At the PET-OMat-S (machine-learned potential) level, the (100) surface of Fe5Ni2 in C2/m (4.1 Å film) shows a surface energy of 2.29 J/m².